[one-shot HSE06 on r2SCAN+rVV10 orbitals and geometries] a free-standing (-111) film of 8 cation layers cut from monoclinic (P21/c) Hf0.5Zr0.5O2, Hf and Zr in alternate planes, with 4 × (O replaced by 2 F) on each face per 44 Å² cell (remark: not checked against measurements; the k-mesh can miss a band edge): two-surface average ionization energy (IE) = 10.34 eV, EA (average of both surfaces) = 4.85 eV